Fe4NiP in P-3m1
functional: r²SCAN
site magnetic moment (max.): 2.92 μ_B
saturation magnetization: 1.90 T
abs((N_↑ − N_↓)/(N_↑ + N_↓)) at EF: 3 %
min(E_non-FM) − EFM: 101 meV per magnetic atom

Ca2CrOsO6 in P2_1/c, monoclinic
functional: GGA-PBE
site magnetic moment (max.): 2.02 μ_B
saturation magnetization: 0.00 T

Mn3Ir3Ge2B in P-62m
functional: r²SCAN
site magnetic moment (max.): 3.81 μ_B
saturation magnetization: 1.25 T
abs((N_↑ − N_↓)/(N_↑ + N_↓)) at EF: 9 %
min(E_non-FM) − EFM: 104 meV per magnetic atom

RbOsTaO6 in Imma, orthorhombic
functional: r2SCAN+rVV10
site magnetic moment (max.): 0.85 μ_B
saturation magnetization: 0.17 T
abs((N_↑ − N_↓)/(N_↑ + N_↓)) at EF: 100 %
min(E_non-FM) − EFM: 6 meV per magnetic atom

EuPaO4 in I41/amd
functional: r²SCAN
remark: the magnetic order is undecided
site magnetic moment (max.): 5.98 μ_B
saturation magnetization: 0.88 T
min(E_non-FM) − EFM: 0.0 meV per magnetic atom

SrMnO2 in P3_121, trigonal
functional: r2SCAN+rVV10
site magnetic moment (max.): 3.44 μ_B
saturation magnetization: 0.00 T
min(E_non-FM) − EFM: -207.6 meV per magnetic atom

BaMnO(BO3) in Pnma, orthorhombic
functional: r2SCAN+U+rVV10
remark: the magnetic order is undecided
site magnetic moment (max.): 3.28 μ_B
saturation magnetization: 0.53 T
min(E_non-FM) − EFM: 0.0 meV per magnetic atom

Tl2NiPdF6 in Fm-3m, cubic
functional: GGA-PBE
site magnetic moment (max.): 1.42 μ_B
saturation magnetization: 0.00 T

Mn2C in I4_1/amd, tetragonal
functional: r²SCAN
site magnetic moment (max.): 3.04 μ_B
saturation magnetization: 0.00 T
abs((N_↑ − N_↓)/(N_↑ + N_↓)) at EF: 0.0 %
min(E_non-FM) − EFM: -17 meV per magnetic atom

Fe2Ni2N in P4/mmm
functional: r²SCAN
site magnetic moment (max.): 2.63 μ_B
saturation magnetization: 1.50 T
abs((N_↑ − N_↓)/(N_↑ + N_↓)) at EF: 59 %
min(E_non-FM) − EFM: 97 meV per magnetic atom

Zr2Mo2I5Cl9 in P1, triclinic
functional: r2SCAN+U
site magnetic moment (max.): 2.15 μ_B
saturation magnetization: 0.00 T
min(E_non-FM) − EFM: -112 meV per magnetic atom

MnCr2SbTe2 in P-3m1, trigonal
functional: r²SCAN
site magnetic moment (max.): 4.45 μ_B
saturation magnetization: 1.00 T
abs((N_↑ − N_↓)/(N_↑ + N_↓)) at EF: 100 %
min(E_non-FM) − EFM: 69 meV per magnetic atom

VMnAs in Amm2, orthorhombic
functional: r²SCAN
site magnetic moment (max.): 3.22 μ_B
saturation magnetization: 0.06 T
abs((N_↑ − N_↓)/(N_↑ + N_↓)) at EF: 9 %

Zr8B3 in I4/mmm, tetragonal
functional: r²SCAN
site magnetic moment (max.): 0.26 μ_B
saturation magnetization: 0.20 T
abs((N_↑ − N_↓)/(N_↑ + N_↓)) at EF: 27 %
min(E_non-FM) − EFM: 21 meV per magnetic atom

Sr2CuTcO5 in Pmmm, orthorhombic
functional: r²SCAN
site magnetic moment (max.): 1.35 μ_B
saturation magnetization: 0.00 T
abs((N_↑ − N_↓)/(N_↑ + N_↓)) at EF: 0.0 %
min(E_non-FM) − EFM: -317 meV per magnetic atom

CrTiO4 in I41md
functional: r²SCAN
site magnetic moment (max.): 1.78 μ_B
saturation magnetization: 0.39 T
abs((N_↑ − N_↓)/(N_↑ + N_↓)) at EF: 100 %
min(E_non-FM) − EFM: 18 meV per magnetic atom

Mn2RhCu in I4/mmm, tetragonal
functional: r²SCAN
site magnetic moment (max.): 3.85 μ_B
saturation magnetization: 0.00 T
abs((N_↑ − N_↓)/(N_↑ + N_↓)) at EF: 0.0 %
min(E_non-FM) − EFM: -186 meV per magnetic atom

EuTa2Os4Si2 in I4/mmm, tetragonal
functional: r²SCAN
site magnetic moment (max.): 6.62 μ_B
saturation magnetization: 0.00 T
abs((N_↑ − N_↓)/(N_↑ + N_↓)) at EF: 0.0 %
min(E_non-FM) − EFM: -13 meV per magnetic atom

NpZrF8 in I4_122, tetragonal
functional: r²SCAN
site magnetic moment (max.): 2.58 μ_B
saturation magnetization: 0.28 T
min(E_non-FM) − EFM: 6 meV per magnetic atom

NaFePd2O6 in P2_1/m, monoclinic
functional: r2SCAN+U
site magnetic moment (max.): 3.98 μ_B
saturation magnetization: 0.00 T

CuMn2F6 in Cc, monoclinic
functional: r2SCAN+U
remark: the magnetic order is undecided
site magnetic moment (max.): 4.27 μ_B
saturation magnetization: 0.00 T
min(E_non-FM) − EFM: -32.7 meV per magnetic atom

ZrTi2Cl6 in C2/m
functional: r2SCAN+U+rVV10
site magnetic moment (max.): 1.50 μ_B
saturation magnetization: 0.00 T

Mn3HF5 in Pmn2_1, orthorhombic
functional: r²SCAN
remark: the magnetic order is undecided
site magnetic moment (max.): 4.03 μ_B
saturation magnetization: 0.00 T
min(E_non-FM) − EFM: -44 meV per magnetic atom

NaMnF3 in R3, rhombohedral
functional: r²SCAN
site magnetic moment (max.): 4.20 μ_B
saturation magnetization: 0.66 T
min(E_non-FM) − EFM: -8 meV per magnetic atom